Calculated properties

[optPBE-vdW] CoPt2(001) (space group Cmcm), d_slab = 3.8 Å: DOS within ~0.2 eV of EF = 1.616 states/eV per atom, spin polarization P close to the Fermi level = -51.56 %, maximum spin magnetic moment on a single atom = 2.014 μ_B
[HSE06] Hg3ZnTe4 (space group R3m), V substituting for Zn, 1 in 4 (remark: doubtful: the moment doesn't fit the electron count, so bands are partly filled on this k-mesh): calculated max. energy gap near EF = 0.316 eV, calculated energy separation between the highest filled and lowest empty states = 0.000 eV, total spin moment ms of the cell = 2.75 μ_B, maximum spin magnetic moment on a single atom = 2.591 μ_B
[LDA] Zn4Ge4Te3Se (space group P3m1): DOS within ~0.4 eV of EF = 0.368 states/eV per atom
[r2SCAN] RuAl2 (space group I4/mmm), Hg at the Al position, x_Hg = 5.56%: unit cell dimension a = 3.130 Å, unit-cell edge length c = 8.561 Å, average distance from the dopant site to its 14 nearest neighbors = 2.854 Å, change in cell volume per atom = 1.904 %